DFT results

W0.381Mo0.619S2 in P63/mmc, random alloy by r2SCAN+rVV10 → volume per atom 18.1 A^3/atom